Simulation summary

formula & symmetry & system & functional & remark & result & observed \\
\hline
In$_2$Al$_2$PSb$_3$ & R3m & - & AM05 & - & atomic volume 30.0 Å³ per atom & - \\
GaAl$_2$P$_3$ & I$\bar{4}$m2 & uniaxially strained by +1.2% along [001] & r2SCAN & - & atomic volume 20.5 Å³ per atom & - \\
Al5N2P3 & R3m & -1.6% uniaxial strain along [11-20] & HSE06 & - & theoretical direct band gap 0.428 eV; E$_{strained}$ − E$_{unstrained}$ 1.983 meV atom⁻¹; σ (uniaxial, tension positive) -2.522 GPa & - \\
ordered BaSe$_{0.25}$Te$_{0.75}$ & Cmmm & - & LDA & doubtful & effective mass of electrons 0.38 m₀ & - \\
MgTa$_2$Sn & P4/mmm & - & optB86b-vdW & without LO-TO splitting & maximum zone-center phonon frequency (no LO-TO splitting) 302 cm-1 & - \\
monoclinic Cs2RbInF4 & P2/m, no. 10 & - & PBEsol+D3(BJ) & doubtful & directionally averaged hole effective mass (harmonic mean) 1.408 m₀ & - \\
GeAs$_2$STe$_3$ & R3m & - & r2SCAN+rVV10 & - & formation energy per atom -0.05 eV atom⁻¹ & - \\
Sc$_2$IrNi$_3$ & R$\bar{3}$m & - & SevenNet-0 (machine-learned potential) & - & elastic constant C$_{44}$ 30.51 GPa; Voigt-Reuss-Hill Poisson ratio ν$_{VRH}$ 0.378; polycrystalline longitudinal elastic wave velocity v$_l$ 4.657 km s⁻¹; transverse acoustic velocity v$_T$ in polycrystalline form 2.062 km s⁻¹; Θ$_D$ (elastic) 284.3 K & - \\
Rb$_2$BiIO$_6$ & Fm$\bar{3}$m & - & LDA & - & theoretical direct band gap 1.440 eV & - \\
Sn$_2$Ge$_3$C & P3m1 & -1.2% isotropic strain within the (10$\bar{1}$0) plane & r2SCAN & - & wavenumber of the lowest-lying optical phonon at the Brillouin zone centre (negative if imaginary) 44.83 cm-1 & - \\
Ga$_2$SSe$_2$ & Imm2 & - & r2SCAN & - & directionally averaged hole effective mass (harmonic mean) 1.115 m₀ & - \\
ScHfTi$_2$N$_4$ & P2/m & - & WC & - & electronic density of states near the Fermi level (within about 0.2 eV) 0.363 states/eV per atom & - \\
LaPdGe$_2$Si & I4mm & - & r2SCAN & - & ρ$_{0λ}$ along c 43.24 10⁻¹⁶ Ω m² & - \\
Cs2KCo3Se6 & C2/m & -2.4% biaxial strain in the (100) plane & HSE06 & - & maximum first-shell Se–neighbour separation r$_{max}$ 2.494 Å; (100) out-of-plane strain 1.944 % & - \\
CsInSe$_2$ & C2/c & - & LDA & - & theoretical band gap 1.76 eV & CsInSe2 (phase not stated): band gap 2.81 eV \\
SeOF2 & Pca21 & at 8 GPa & G0W0+BSE & - & lowest direct exciton binding energy 0.815 eV; index of refraction at 589 nm (excitons included) 1.925 & - \\
VAu3 & P4/mmm & - & r2SCAN & not the ground state; doubtful & density 16.23 g/cc; ⟨d$_{NN}$⟩ 2.769 Å; unit-cell parameter a 2.845 Å; cell parameter along the c axis 8.116 Å; mean bond length between the V site and its 12 nearest neighbours 2.778 Å & - \\
Be$_2$Zn$_3$S$_3$Te$_2$ & R3m & - & PET-MAD-S 1.6 (machine-learned potential) & without LO-TO splitting & maximum zone-center phonon frequency (no LO-TO splitting) 587 cm-1 & - \\
Nb2CuSi2 & Immm & - & PBEsol & - & electronic density of states near the Fermi level (within about 0.2 eV) 0.449 states/eV per atom; modulus of rigidity (Hill average) 109.9 GPa; aggregate Young's modulus Y (VRH) 278.3 GPa; intraband plasma frequency ω$_p$ (isotropic average) 4.124 eV; bulk resistivity × MFP, directional mean 14.08 10⁻¹⁶ Ω m²; Voigt-Reuss-Hill Poisson ratio ν$_{VRH}$ 0.267 & - \\
Zn2Al2O5 & Ima2 & - & r2SCAN+D3(BJ) & - & wavenumber of the lowest-lying optical phonon at the Brillouin zone centre (negative if imaginary) -95.59 cm-1; one-third of the trace of the high-frequency dielectric tensor 3.618; long-wavelength refractive index n$_∞$ averaged over polarisation directions 1.902 & - \\
Zn$_3$NF$_3$ & Pm$\bar{3}$m & - & PBEsol & - & elastic constant C$_{44}$ 53.84 GPa; Voigt-Reuss-Hill Poisson ratio ν$_{VRH}$ 0.323; polycrystalline longitudinal elastic wave velocity v$_l$ 6.101 km s⁻¹; transverse acoustic velocity v$_T$ in polycrystalline form 3.119 km s⁻¹; Θ$_D$ (elastic) 468.4 K & - \\
HfGaAl & Pmma & - & HISS & - & electronic density of states near the Fermi level (within about 0.2 eV) 0.327 states/eV per atom & - \\
LaCo$_2$Sb$_2$ & Fmmm & - & HSE12s & doubtful: it relaxed to a cell whose proportions differ from the given one's by over 8% & electronic density of states near the Fermi level (within about 0.4 eV) 0.319 states/eV per atom; spin polarisation in the vicinity of the Fermi level 4.71 %; maximum local spin moment 2.030 μ_B & - \\
Pb$_2$CdSn$_2$S$_5$ & R$\bar{3}$m & - & PBEsol & - & incompressibility 64 GPa & - \\